DFT results

PBEsol run on Hf2ZrPbO8 (I-4, tetragonal) (remark: doubtful: the cell and its end members may not have kept one structure) finished: energy of mixing from Zr3PbO8 and Hf3PbO8 in the I-42m structure = -0.571 meV/atom